DFT (r2SCAN) predicts that VNbO5 [P-1, triclinic] (remark: doubtful: the cell and its end members may not have kept one structure) has an enthalpy of mixing ΔH_mix from the C2/m end members Nb2O5 and V2O5 of 22.62 meV per atom.